First-principles data

Crystal  Symmetry  System  Method  Result
wurtzite GaSb  P63mc  (11-20) surface, 8.6 Å film  DFT (PBEsol)  mean distance to the nearest neighbour 2.626 Å; distance between the film's outermost nuclei 6.969 Å; shortest distance between two atoms 2.609 Å
Zn₃S₂Se(112̄0) surface  No. 156  5.8 Å film  DFT (PBEsol)  mean distance to the nearest neighbour 2.291 Å; distance between the film's outermost nuclei 4.354 Å; shortest distance between two atoms 2.248 Å
MnTiS₂Br₂  No. 25  2D sheet, 2 layers  rev-vdW-DF2  mean distance to the nearest neighbour 2.462 Å; height between the outermost atoms 13.14 Å; mean spacing of the layers 7.688 Å
TaGeSi(0001) surface  No. 153  6.6 Å film  DFT (PBEsol)  mean distance to the nearest neighbour 2.619 Å; distance between the film's outermost nuclei 4.765 Å; shortest distance between two atoms 2.535 Å
CdI2-type hafnium(IV) sulfide  -  2D sheet, 2 layers  PBE+D3(BJ)  mean distance to the nearest neighbour 2.544 Å; height between the outermost atoms 8.717 Å; mean spacing of the layers 5.797 Å
Si9C  Imm2  (100) surface, 3.7 Å film  DFT (PBEsol)  mean distance to the nearest neighbour 2.090 Å; distance between the film's outermost nuclei 2.632 Å; shortest distance between two atoms 1.792 Å
strontium iron arsenide (SrFe₂As₂)  No. 139  (1 0 0) surface, 7.9 Å film  DFT (PBE)  mean distance to the nearest neighbour 2.518 Å; distance between the film's outermost nuclei 6.542 Å; shortest distance between two atoms 2.325 Å
Al₂Cu(0 0 1) surface  No. 12  18.0 Å film  DFT (PBE)  mean distance to the nearest neighbour 2.620 Å; distance between the film's outermost nuclei 15.96 Å; shortest distance between two atoms 2.584 Å
rock-salt hafnium(IV) carbide(1 1 0) surface  No. 225  6.5 Å film  DFT (PBEsol)  mean distance to the nearest neighbour 2.158 Å; distance between the film's outermost nuclei 4.668 Å; shortest distance between two atoms 2.147 Å
HfZr2Se6  C2/m  sheet, 2 layers  PBE+D3(BJ)  mean distance to the nearest neighbour 2.677 Å; height between the outermost atoms 9.271 Å; mean spacing of the layers 6.074 Å
ordered Hf₀.₂Zr₀.₄Ti₀.₄N(1 1 0) surface  No. 139  8.9 Å film  DFT (PBE)  mean distance to the nearest neighbour 2.129 Å; distance between the film's outermost nuclei 6.896 Å; shortest distance between two atoms 2.006 Å
CdSnPAs  R3m  (11-20) surface, 4.2 Å film  DFT (PBEsol)  mean distance to the nearest neighbour 2.479 Å; distance between the film's outermost nuclei 2.866 Å; shortest distance between two atoms 2.434 Å
CoAgSb₂(101̄0) surface  No. 164  10.4 Å film  DFT (LDA)  mean distance to the nearest neighbour 2.537 Å; distance between the film's outermost nuclei 9.028 Å; shortest distance between two atoms 2.457 Å
As₂STe₂(0 1 0) surface  No. 8  5.9 Å film  DFT (PBEsol)  mean distance to the nearest neighbour 2.458 Å; distance between the film's outermost nuclei 4.149 Å; shortest distance between two atoms 2.242 Å
aluminium trichloride (AlCl₃)  No. 12  2D sheet, 4 layers  r2SCAN+D3(BJ)  mean distance to the nearest neighbour 2.322 Å; height between the outermost atoms 20.24 Å; mean spacing of the layers 5.862 Å
cassiterite (tin(IV) oxide)  -  (1 0 0) surface, 11.9 Å film  DFT (PBEsol)  mean distance to the nearest neighbour 2.045 Å; distance between the film's outermost nuclei 11.70 Å; shortest distance between two atoms 2.012 Å
Ni2GeSi  Pmn21  (100) surface, 10.2 Å film  DFT (PBE)  mean distance to the nearest neighbour 2.301 Å; distance between the film's outermost nuclei 8.635 Å; shortest distance between two atoms 2.241 Å
PdNiAl₃(112̄0) surface  No. 156  4.1 Å film  DFT (LDA)  mean distance to the nearest neighbour 2.437 Å; distance between the film's outermost nuclei 2.166 Å; shortest distance between two atoms 2.395 Å
TiPtSe₂Te₂  No. 8  2D sheet, 2 layers  r2SCAN+D3(BJ)  mean distance to the nearest neighbour 2.543 Å; height between the outermost atoms 9.585 Å; mean spacing of the layers 6.253 Å
PtPdGeSi(0 1 0) surface  No. 26  12.3 Å film  DFT (PBE)  mean distance to the nearest neighbour 2.437 Å; distance between the film's outermost nuclei 11.01 Å; shortest distance between two atoms 2.350 Å
W2CO  P3m1  (11-20) surface, 8.8 Å film  DFT (PBEsol)  mean distance to the nearest neighbour 2.006 Å; distance between the film's outermost nuclei 7.574 Å; shortest distance between two atoms 1.961 Å
SnSi₂(1 1 0) surface  No. 139  11.8 Å film  DFT (PBEsol)  mean distance to the nearest neighbour 2.631 Å; distance between the film's outermost nuclei 9.172 Å; shortest distance between two atoms 2.430 Å
orthorhombic caesium lead bromide(0 1 0) surface  -  4.5 Å film  DFT (PBEsol)  mean distance to the nearest neighbour 2.915 Å; distance between the film's outermost nuclei 5.160 Å; shortest distance between two atoms 2.728 Å
PtNiSi(1 1 0) surface  No. 216  9.7 Å film  DFT (PBEsol)  mean distance to the nearest neighbour 2.342 Å; distance between the film's outermost nuclei 7.862 Å; shortest distance between two atoms 2.300 Å
SnSb₂Se₂Te₂  No. 160  2D sheet, 1 layer  r2SCAN+rVV10  mean distance to the nearest neighbour 2.896 Å; height between the outermost atoms 11.15 Å; lattice constant a 4.165 Å
Pt2GeSi  Pmc21  (010) surface, 6.1 Å film  DFT (PBE)  mean distance to the nearest neighbour 2.387 Å; distance between the film's outermost nuclei 4.515 Å; shortest distance between two atoms 2.330 Å
InSb₃S₃Te₃  -  2D sheet  DFT (PBE)  mean distance to the nearest neighbour 2.750 Å; height between the outermost atoms 7.126 Å; lattice constant a 4.128 Å; lattice constant b 7.164 Å; mean distance from S to its 3 nearest neighbours 2.731 Å
CrAu₄(1 1 0) surface  No. 87  13.9 Å film  DFT (PBE)  mean distance to the nearest neighbour 2.837 Å; distance between the film's outermost nuclei 12.65 Å; shortest distance between two atoms 2.775 Å
ScGaAlN₃(0 1 0) surface  No. 44  8.7 Å film  DFT (PBEsol)  mean distance to the nearest neighbour 2.071 Å; distance between the film's outermost nuclei 6.517 Å; shortest distance between two atoms 2.034 Å
CoSi2  -  (110) film, about 9 Å thick, with W for the outermost Si  DFT (PBEsol)  mean distance to the nearest neighbour 2.305 Å; height between the outermost atoms 7.997 Å; distance from a replaced site to the nearest atom of the rest of the film 2.362 Å
BiSbSeTe₂  No. 160  2D sheet, 3 layers  PBE+D3(BJ)  mean distance to the nearest neighbour 3.014 Å; height between the outermost atoms 26.90 Å; mean spacing of the layers 9.880 Å
PbSnO₂  No. 129  2D sheet, 1 layer  rev-vdW-DF2  mean distance to the nearest neighbour 2.277 Å; height between the outermost atoms 2.409 Å; lattice constant a 3.895 Å